First-principles data

Q: What does harmonic transition-state theory on r²SCAN+rVV10//rev-vdW-DF2 give for the reaction SiClCH3* → CH3* + SiCl* on Si-terminated tetragonal WSi2(112) (remark: the same calculation in rev-vdW-DF2 missed its lab check on barriers; the surface itself rearranges; a much lower path may exist)?
A: The log10 of the rate constant of the forward reaction in s⁻¹ at 200 °C is -0.5, the log10 of the rate constant of the forward reaction in s⁻¹ at 300 °C is 1.8, the log10 of the rate constant of the forward reaction in s⁻¹ at 400 °C is 3.4 and the log10 kb (s⁻¹ per site, unit coverages) at 300 °C is 0.2.

Task: estimate the harmonic transition-state theory on RPBE//rev-vdW-DF2 result for the reaction RuO(tmm)* → Ru(tmm)* + O* on Ru(10-11) (tmm: trimethylenemethane).
Answer: log10 of the rate constant of the forward reaction in s⁻¹ at 200 °C 7.4, log10 of the rate constant of the forward reaction in s⁻¹ at 300 °C 8.3, log10 of the rate constant of the forward reaction in s⁻¹ at 400 °C 9.0 and log10 kb (s⁻¹ per site, unit coverages) at 300 °C 6.6

Q: What does harmonic transition-state theory on optB88-vdW//rev-vdW-DF2 give for SiF3N(CH3)2* -> SiF2N(CH3)2* + F* on PtSi(011) with Si termination, in the b < a < c setting (remark: the same calculation in rev-vdW-DF2 missed its lab check on barriers)?
A: The log10 of the rate constant of the forward reaction in s⁻¹ at 200 °C is 7.4, the log10 of the rate constant of the forward reaction in s⁻¹ at 300 °C is 8.3, the log10 of the rate constant of the forward reaction in s⁻¹ at 400 °C is 8.9, the log10 kb (s⁻¹ per site, unit coverages) at 300 °C is -1.2 and the log10 of the probability of reaction per surface impingement from the gas at 300 °C is -2.9.

Q: What does harmonic transition-state theory on RPBE//rev-vdW-DF2 give for SiF3I* -> SiF2I* + F* on IrSi(011) with Si termination, in the b < a < c setting (remark: the path may rise further; only an estimate, as no saddle converged; further bonds break past the saddle; the reactant is unbound in this method, so this means little)?
A: The log10 of the rate constant of the forward reaction in s⁻¹ at 200 °C is 5.1, the log10 of the rate constant of the forward reaction in s⁻¹ at 300 °C is 6.4 and the log10 of the rate constant of the forward reaction in s⁻¹ at 400 °C is 7.3.